Calculated properties

* Ni2Al3 [P-3m1], (01-11) surface, outer planes as cut: Al/Ni/Al/Al at depths of 0.0/0.5/0.9/1.9 Å, axes: 4.0 × 4.0 × 4.9 Å: RPBE//rev-vdW-DF2 (remark: not checked against measurements) work function Φ 4.39 eV
* H-covered Si(001)-2×1, with one As atom just under the site, reaction H* + H* → H2(g) (recombinative desorption) at the two atoms of one dimer (Si-H and Si-H), 2.36 nm² cell: rev-vdW-DF2//r2SCAN+rVV10 (remark: r2SCAN+rVV10 missed its lab check on barriers; its electronic state is in doubt) reverse reaction barrier relative to the adsorbed product state 1.01 eV
* amorphous InGaZnO4, In atom (bonded to 5 O; 3.93 Å from the defect) at interstitial H (charge -1; as a hydroxyl; nearest metals Ga at 2.4 Å, Zn at 2.7 Å, In at 2.7 Å, Ga at 2.9 Å and Ga at 3.0 Å): LAK on r2SCAN geometries (remark: such values missed their lab check, which had only other elements; a learned potential made the glass; metals trap two of the electrons, and in HSE06 such forms are almost never as stable as charge +1; includes a lasting rearrangement of the glass) quadrupole coupling constant C_Q of ¹¹⁵In 108 MHz
* amorphous Al2O3 with 7.2 OH per nm², reaction [C5H7O2]* + MoCp2H2 → H* + [C5H7O2]MoH(C5H5)2 (MoCp2H2 = bis(cyclopentadienyl)dihydridomolybdenum) at a full inhibitor layer of acetylacetone (enol) (bound by Hacac + OH* → C5H7O2* + H2O; 3.6 per nm²), 1.11 nm² cell: HSE06-D3(BJ)//r2SCAN+rVV10 (remark: not checked against measurements; from a constrained structure, not a true saddle; one patch of a glass that a learned potential made; the slab has a lower form) energy of the transition state with respect to the separated reactants 8.35 eV, energy barrier with respect to the adsorbed state 9.01 eV
* V2GaC [P63/mmc]: r2SCAN (remark: not checked against measurements) dimensionless electron–phonon coupling λel-ph 0.327, transport electron-phonon coupling constant λtr along a 0.371, transport EPC constant λtr (c axis) 0.344, ω_log 30.9 meV
* O_i defect in amorphous In-Ga-Zn oxide, cation ratio In:Ga:Zn = 1:3:6, at a site where it rests at charge 0 as a peroxide ion, with O bonded to Ga at 2.25 Å, In at 2.27 Å, and O bonded to Ga at 1.92 Å, Zn at 2.03 Å, Zn at 2.27 Å: HISS (remark: a learned potential made the glass; not checked against measurements, and a related check on crystals missed; one site in one model) transition level ε(0/2−) measured down from the CBM 1.42 eV, transition level ε(0/2−) measured from the VBM 2.12 eV
* the gas-phase dissociation Ni(C2Me2)(CO)3 → Ni(C2Me2)(CO)2 + CO, C2Me2: 2-butyne: PBE0-D3(BJ)//ωB97X-D3(BJ) (remark: not checked against measurements) bond strength (BDE, 0 K) 0.43 eV
* V_O near the a-HfO2/a-In3GaZn2O8 interface, a-HfO2 side, 0.1 Å from interface 1, local coordination 2 Hf + 1 Zn: HSE06 (remark: one site in one model) net magnetic moment (spin only) in charge state 0 0.00 Bohr magnetons, min. Zn-Hf distance across vacancy (charge state 0) 3.06 Å
* Ru(0001) surface with a 1/4 ML p(2×2) oxygen adlayer in hcp hollow sites, C atom (bonded to 3 H and B; C-B 1.64 Å) of intact adsorbed BMe3, θ = 0.99 nm⁻²: PBEsol ΔSCF on r2SCAN+rVV10 geometries (remark: its lab check passed, but had no case like this) BE(C 1s) relative to the Fermi edge with single-line experimental calibration 282.69 eV
* reaction RhCp(CO)2* → Rh(cyclo[CCHCHCHCH])(CO)2* + H* on Rh(111) precovered with 12.7 H per nm², cell cross-section 1.57 nm^2: r2SCAN+rVV10//rev-vdW-DF2 (remark: the same calculation in rev-vdW-DF2 missed its lab check on clean surfaces' barriers; the slab's lower magnetic state isn't used) activation barrier relative to the adsorbed reactant 1.28 eV, transition-state energy referenced to the vapour-phase reactant -1.75 eV, transition-state energy relative to that on the clean surface, both referenced to the gas phase 1.45 eV
* silanol-terminated SiO2(101) in the α-cristobalite structure, αOH = 4.9 OH/nm² (single silanols only), reaction O-H* + NiCp2 → O-Ni(C5H5)* + CpH (first ligand exchange), periodic surface cell, 1.63 nm²: HSE06-D3(BJ)//r2SCAN+rVV10 (remark: not checked against measurements) reactant adsorption energy (negative if bound) -0.71 eV, overall reaction energy, from separated reactants to separated products 0.42 eV, energy of the separated products relative to the separated reactants, at the best site found 0.24 eV, reaction energy excluding product desorption (separated reactants to adsorbed products) -0.25 eV, desorption energy of the gas-phase product 0.68 eV
* polar o-ZrO2 co-doped with cation-site La (3.12%) and anion-site F (1.56%), σ = 0, one Zr31LaO63F SQS supercell, coherent polarization reversal with polar/spacer layer exchange: r2SCAN (remark: the same calculation in r2SCAN+rVV10 missed its lab check; real films switch at far lower fields) intrinsic coercive field from max. dE/dP along the path, forward switching 9.4 MV/cm, intrinsic coercive field from the maximum slope of the switching path, backward 8.0 MV/cm
* a 5-atom Pt cluster on TiN(111), with a full layer of O in the places of the next N, unreacted with the surface: r2SCAN+rVV10 (remark: this method missed its lab check; rests on an intact structure that is metastable against reacting with the surface; an idealized termination; the flat form isn't level) energy of the heaped or upright form less the flat-lying form -1.57 eV
* non-crystalline In-Zn oxide of metal composition In:Zn = 2:1, Zn atom (bonded to 4 O at 1.93 to 2.13 Å), defect-free quenched configuration #2: HSE06 on r2SCAN geometries (remark: such values missed their lab check; a learned potential made the glass) ⁶⁷Zn C_Q -29.9 MHz
* monoclinic (P21/c) HfO2 with Pb on 9.38% of the cation sites and compensating vacancies on 4.69% of the O sites, stress-free, one quasi-random Hf29Pb3O61 cell: LDA (remark: not checked against measurements) shortest pseudocubic lattice parameter 5.012 Å, middle pseudocubic lattice parameter 5.184 Å, longest pseudocubic axis 5.227 Å
* gas-phase reaction ZrMe(OMe)3 → ZrMe(OMe)2 + OMe: a collision-limit estimate on CCSD(T)//PBE0-D3(BJ) (remark: not checked against measurements) log10 k∞ (s⁻¹), upper bound, 200 °C -35.6, log10 k∞ (s⁻¹), upper bound, 300 °C -25.9, log10 k∞ (s⁻¹), upper bound, 400 °C -19.2
* gas-phase reaction Al(N(CH3)2)2Cp → Al(N(CH3)2)Cp + N(CH3)2: ωB97M-V//PBE0-D3(BJ) (remark: not checked against measurements) enthalpy change for the reaction at 298 K 364.3 kJ/mol
* gas-phase reaction RuCp2 + Si(NH2)4 → Ru(NH2)Cp + Si(NH2)3(cyclo[CHCHCHCHCH]), second reactant: a molecular model of an amino group; surface modeled: silicon nitride: transition-state theory with Eckart tunneling on r2SCAN-D4//ωB97X-D3(BJ) (remark: not checked against measurements; another of the model's groups binds in the highest saddle, which may lie too low) log10 of the high-pressure-limit rate constant (cm³ molecule⁻¹ s⁻¹) at 100 °C -52.8, log10 of the high-pressure-limit rate constant (cm³ molecule⁻¹ s⁻¹) at 200 °C -44.2, log10 of the high-pressure-limit rate constant (cm³ molecule⁻¹ s⁻¹) at 300 °C -38.9, log10 of the high-pressure-limit rate constant (cm³ molecule⁻¹ s⁻¹) at 400 °C -35.3
* Mo/Si-terminated tetragonal MoSi2(110) with one Si atom 2.3 Å below the surface replaced by Al: rev-vdW-DF2 (remark: this method missed its lab check on pure metals) substitution energy E_sub (Al on the Si site, elemental solid reference states) 0.24 eV, segregation energy E_seg with respect to the same type of site at a depth of 4.5 Å (negative if this site is favoured) 0.06 eV
* Zr at the Mo(110)/α-Al2O3(0001) coincidence interface with Al-terminated α-Al2O3, area per solute 0.77 nm², supercell with 11:4 surface cells, rotation angle 7.1°, in-plane strains in Al2O3 of 2.4% and -3.9%: r2SCAN (remark: this method missed its lab check; an idealized interface, with no sites tried inside the Al2O3; the cell's two interfaces act on each other across the thin layer) solute-induced change in the work of separation per solute atom in the Rice-Wang model, solute on the Mo side after fracture (negative = embrittling) 0.96 eV, solute-induced change in work of separation, with the solute on the Mo side after fracture 0.20 J/m^2
* electron-induced heterolytic cleavage POBr2 → PBr2⁺ + O⁻ in the gas phase: PBE0-D3(BJ)//ωB97X-D3(BJ) (remark: not checked against measurements) 0 K thermochemical threshold energy 11.90 eV
* β-Si3N4(0001) with 6.0 F and 6.0 NH per nm², ligand transfer F* + Sn(acac)2 → acac* + SnF(acac), which hands acac to a top Si atom (originally bonded to 3 N and 1 F), 1.50 nm² cell: r2SCAN+rVV10 zero-point energy correction to the activation barrier, relative to the adsorbed state -0.03 eV, ZPE(TS) − ZPE(separated reactants) -0.03 eV, zero-point energy correction to the pre-reaction adsorption energy 0 eV
* cubic copper [Fm-3m], cleavage fracture on a (111) plane decorated with Li_Cu substitutional defects, 4.52 Li atoms/nm² (1 per 4 primitive in-plane cells), charge-neutral supercell, cleavage plane between atomic layers 2.06 Å apart, Li in the crystal prior to cleavage: r2SCAN partial charge on lithium from Bader analysis 0.84 e, shortest Li-Cu interatomic distance 2.527 Å, out-of-plane expansion at the sheet 0.02 Å
* Se_Ga in free-standing monolayer GaSe: HSE06 thermodynamically stable charge state with the Fermi level at mid-gap -1 e, most positive stable charge state 1 e, lower limit of the stable charge-state range -1 e